Formula & Space group & Theory & Lowest optical phonon at the zone centre (negative if imaginary) [cm⁻¹] \\
\hline
ordered Mg₀.₅Zn₀.₅ & Fd3̄m, cubic & DFT-PBEsol & 103.0 \\
CuCrS2 & R3m & DFT-PBEsol & 90.64 \\